Simulation summary

At the optB86b-vdW level, the intermediate structure of parallel bilayer MoS2 halfway between the AbA BcB and AbA CaC configurations (strain: +1% biaxial, stacking order: bottom → top, anions: uppercase) (remark: not checked against measurements; sensitive to the choice of valence shells) shows an energy relative to AbA BcB stacking of 16.07 meV per unit cell and an interlayer spacing between the facing atomic planes of 3.140 Å.
According to r²SCAN, an O atom (bonded to 2 In and 1 Ga; 3.92 Å from the defect) at an O vacancy holding two H (charge +2; as one H on metal and a hydroxyl; the missing O was bonded to 3 In and 1 Zn; nearest metals In at 2.1 Å, In at 2.1 Å, In at 2.6 Å, Zn at 2.7 Å and Ga at 3.2 Å) in InGaZnO4 quenched into the amorphous state at 3 K ps⁻¹ (remark: such values missed their lab check; a learned potential made the glass) has a quadrupole coupling C_Q of ¹⁷O of 5.83 MHz and a field-gradient asymmetry η of 0.73.
According to rev-vdW-DF2, the reaction CH2C(C)O* → CH2* + CCO* on Ru(10-11) has a C-C distance in the transition state (breaking bond) of 1.96 Å, a magnitude of the transition state's imaginary frequency (rigid slab) of 447 cm-1, a net Bader charge on the adsorbate in the transition state of -0.98 e and a zero-point correction to the forward barrier of -0.13 eV.
According to optB88-vdW//rev-vdW-DF2, the reaction MoCp2* → Mo(Cp)* + (Cp)* on Mo(110) (remark: this method puts whole depositions too far uphill) has a reaction energy (each species adsorbed separately) of -0.06 eV.
According to DD-RSH-CAM, Al_i in Zn2SnO4 (space group P4122) (remark: the guest may have taken a host atom's site; this charge state isn't settled) has a distance from the Al atom to its nearest neighbour, O (charge +3) of 1.87 Å.
At the transition-state theory on optB88-vdW//r²SCAN+rVV10 level, MoO2Cl2 adsorbed on a full inhibitor layer of acetylacetone (enol) (bound by Hacac → C5H7O2* + ½ H2; 2.4 per nm²) on clean platinum (111) surface (surface cell area 1.67 nm², p = 10 Pa) (remark: not checked against measurements; with estimated vibrations) shows a log10 of the equilibrium fractional coverage by the intact molecule, ignoring reactions (400 °C) of -7.9.
According to HISS + transition-state theory with r²SCAN prefactors, interstitial H in amorphous In-Sn-Zn oxide (In:Sn:Zn = 3:1:2) (145-atom sample no. 4) (remark: a learned potential made the glass; the activation energy is too high, to judge by measurements) has a log10 of the defect's diffusivity in cm²/s (charge +1, at 100 °C) of -16.6, a log10 of the defect's diffusivity in cm²/s (charge +1, at 200 °C) of -13.5, a log10 of the defect's diffusivity in cm²/s (charge +1, at 300 °C) of -11.5 and a log10 of the defect's diffusivity in cm²/s (charge +1, at 400 °C) of -10.1.
According to rev-vdW-DF2//r²SCAN+rVV10, the ligand transfer O* + BBr3 → O-BBr2* + Br*, which hands Br to a top Al atom (originally bonded to 3 O) on bare α-Al2O3(0001) (1.37 nm² cell) (remark: not checked against measurements) has an adsorption energy before reaction (negative if bound) of -2.29 eV and a reaction energy (from the separated reactants to the product) of -3.14 eV.
At the HSE06 on r²SCAN geometries level, an O atom (bonded to 1 In, 1 Ga and 1 Zn at 1.80 to 2.08 Å) in amorphous In-Ga-Zn-O (In:Ga:Zn = 4:2:3) (defect-free, melt-quenched sample 2) (remark: such values missed their lab check; a learned potential made the glass) shows a quadrupole coupling C_Q of ¹⁷O of 4.42 MHz.
At the r²SCAN on r²SCAN+rVV10 geometries level, a surface Si atom (bonded to Cl and Si, and to 2 F of the adsorbate; 0.1 Å above the adsorbate-free surface's top heavy atom) beside reacted ClF3 (split into Cl (on Si) and 3 × F (on Si)) on Cl-terminated Si(100)-(2×1) (one Cl per dimer atom) (surface concentration Γ = 0.85 nm⁻²) (remark: other products may be lower) shows a Bader charge of Si (ground state) of 2.30 e and a Bader charge of Si (with the core hole, counting its charge) of 1.98 e.
According to GGA-PBEsol, polar orthorhombic HfO2 (space group 29) with a cation-site Ti fraction of 6.25% ((001) layer strained biaxially by -3%, random alloy modelled by a single Hf30Ti2O64 SQS, no domain walls, long axis as 1 and polarization direction as 3, fluorite taken as the nonpolar reference) (remark: not checked against measurements) has a piezoelectric constant d33,f of a clamped film (along its normal) of -0.70 pm/V.
At the ωB97X-D3(BJ) level, gaseous H2⁺ (doublet, cation of: hydrogen) shows a zero-point energy of 0.133 eV and a harmonic wavenumber of 2150 cm-1.
According to scalar-relativistic PBE0, an isolated pair of neutral Cr and Ge atoms (lowest electronic state found, relative to the separate atoms) (remark: not checked against measurements) has an interaction energy (0.6 Å apart) of 679.3 eV, an interaction energy (0.7 Å apart) of 404.3 eV, an interaction energy (0.8 Å apart) of 252.6 eV, an interaction energy (0.9 Å apart) of 159.4 eV, an interaction energy (1 Å apart) of 100.9 eV and an interaction energy (1.1 Å apart) of 64.17 eV.
At the scalar-relativistic r²SCAN level, a free pair of neutral lithium and rhodium atoms (lowest unrestricted SCF solution located) shows an expectation value of S² (1.4 Å apart) of 0.00, an expectation value of S² (1.5 Å apart) of 2.00, an expectation value of S² (1.6 Å apart) of 2.00, an expectation value of S² (1.8 Å apart) of 2.02 and an expectation value of S² (2 Å apart) of 2.01.
According to r²SCAN, the bcc Mo/CsCl-type RuSi interface with contact planes Mo(110)//RuSi(110) (written bottom/top, 11:6 surface unit cells matched, mismatch strain up to 1.8%, each crystal twisted by 9° from the previous one (close-packed rows)) (remark: an idealized interface) has an interlayer spacing (between the lower Mo and the upper RuSi) of 2.31 Å, a shortest Mo-Si distance (between the lower Mo and the upper RuSi) of 2.47 Å and a shortest Mo-Ru distance (between the lower Mo and the upper RuSi) of 2.57 Å.
According to ωB97M-V/SMD//B3LYP-D4 with no outer waters, the aqueous conversion of [Ni(C3H2O4)(H2O)4] (octahedral, triplet, ligand bound by 2 carboxyl O) to [Ni(C3H2O4)(H2O)5] (octahedral, triplet, ligand bound by 1 carboxyl O) (balanced by liquid water; ligand, in any protonation state: malonate) (remark: not checked against measurements) has a standard Gibbs energy change at 25 °C of 23.3 kJ/mol.
According to RPBE on rescaled r²SCAN geometries, H_i in RhSi (space group Pnma) (at 1 bar H2, assuming no compound formation) (remark: not checked against measurements) has a log10 of the solubility in H atoms per host atom (100 °C) of -14.0, a log10 of the solubility in H atoms per host atom (400 °C) of -9.3 and a log10 of the solubility in H atoms per host atom (800 °C) of -7.1.
At the r²SCAN level, antipolar Pbca-HfO2 with 6.25% of the host cations replaced by silicon (stress-free, Hf30Si2O64 SQS supercell, one configuration) (remark: not checked against measurements) shows a shortest edge of the pseudocubic cell of 4.989 Å, a middle edge of the pseudocubic cell of 5.059 Å and a longest edge of the pseudocubic cell of 5.189 Å.
At the r²SCAN+rVV10 level, SiMe2(NMe2)2 adsorbed on a free monolayer of WSe2 (coverage 0.66 per nm², intact) shows a deformation energy of the surface of 0.00 eV, a deformation energy of the adsorbate of 0.05 eV, an interaction energy of the deformed adsorbate and surface of -0.58 eV and a nonlocal dispersion term of the adsorption energy of -0.45 eV.
According to r²SCAN+rVV10, the reaction RuO4 → RuO3* + O* (dissociative adsorption) on adsorbate-free Cu(111) (A = 0.88 nm² per surface cell) (remark: not checked against measurements; a structure isn't fully relaxed) has a reaction energy (from the separated reactants to the product) of -3.01 eV.
At the HSE06 (relaxed in HSE06) level, O at an interstitial site in amorphous In-Ga oxide (In:Ga = 1:2 at. ratio) (at a site where it rests at charge 0 as a peroxide ion, with O bonded to Ga at 2.01 Å, Ga at 2.10 Å, In at 2.45 Å, and O bonded to Ga at 1.94 Å, In at 2.33 Å, Fermi level at the conduction band minimum, against ½O2) (remark: a learned potential made the glass; not checked against measurements, and a related check on crystals missed; one site in one model) shows a formation energy (charge 0) of 0.89 eV, a formation energy (charge -1) of 0.21 eV and a formation energy (charge -2) of -1.49 eV.
According to r²SCAN + defect scattering theory, substitutional Cl (Cl_Cu) in the off-centre configuration in Cu2Al3 (space group P-3m1) (remark: not checked against measurements) has a residual resistivity in the dilute limit (averaged over directions) of 29.8 μΩ cm per at.%, a residual resistivity in the dilute limit (along a) of 26.5 μΩ cm per at.% and a residual resistivity in the dilute limit (along c) of 36.2 μΩ cm per at.%.
At the transition-state theory on ωB97M-V//r²SCAN+rVV10 level, the reaction [C11H19O2]* + HfCp(NMe2)3 → NMe2* + [C11H19O2]Hf(C5H5)(NMe2)2 (HfCp(NMe2)3 = (cyclopentadienyl)tris(dimethylamido)hafnium) at a full inhibitor layer of 2,2,6,6-tetramethyl-3,5-heptanedione (enol) (bound by Hthd + OH* → C11H19O2* + H2O; 1.4 per nm²) on amorphous SiO2 with 4.1 OH per nm² (1.45 nm² cell, gas at 10 Pa) (remark: not checked against measurements; from a constrained structure, not a true saddle; one patch of a glass that a learned potential made; the final products' energy is unknown; the reference layer relaxed to a lower form; the slab has a lower form; with estimated vibrations) shows a log10 of the net rate per site in s⁻¹, ignoring competing reactions (150 °C) of -44.2, a log10 of the net rate per site in s⁻¹, ignoring competing reactions (250 °C) of -36.8 and a log10 of the net rate per site in s⁻¹, ignoring competing reactions (350 °C) of -31.8.
According to LC-ωPBE-D3(BJ)/SMD//B3LYP-D4, the aqueous cleavage of the Si-O bond of Si(OH)3-OAs(OH)2 (a cluster model of arsenic-doped oxide) by HF with H3O⁺ (extra explicit H2O: 3, etchant: 1 mol/L, preassociated, mechanism: associative) (remark: this method missed its lab check) has a Gibbs energy of the fourth transition state relative to the separated reactants (Si-O breaks, 25 °C) of 26.8 kJ/mol and a Gibbs energy of the product complex relative to the separated reactants (25 °C) of -2.1 kJ/mol.